Calculated properties

| Compound | Case | Theory | Remark | Result |
|---|---|---|---|---|
| non-crystalline Ga-Zn oxide of metal composition Ga:Zn = 1:5 | O atom (neighbours Ga at 1.85 Å (which has 4 O), Zn at 1.95 Å (4 O), Zn at 1.98 Å (4 O), Zn at 2.29 Å (5 O)), defect-free, quenched sample 6, 1 eV broadening, energy scale calibrated to ZnO's measured peak | r²SCAN with a full core hole | not checked against measurements; a learned potential made the glass | X-ray absorption cross-section σ at O K-edge peak 1 of 3 1.13 Mb; absolute height of the 2nd of 3 peaks in the oxygen K-edge absorption spectrum 1.05 Mb; O K-edge XAS peak height (absolute cross section, 3rd of 3 peaks) 0.47 Mb |
| Ti(NMe2)4 adsorbed on bare In0.5Ga0.5As(110) | coverage 0.51 per nm², intact | HSE06-D3//r²SCAN+rVV10 | the same calculation in r2SCAN+rVV10 missed its lab check; the alloy is an ordered stand-in | energy of adsorption, negative when adsorption is favorable -1.71 eV |